formula	symmetry	method	electron mass (in the ab plane) [m_e]	electron mass (along c) [m_e]
rhombohedral Na2TlYCl6	R-3	r2SCAN+rVV10	1.6	1.4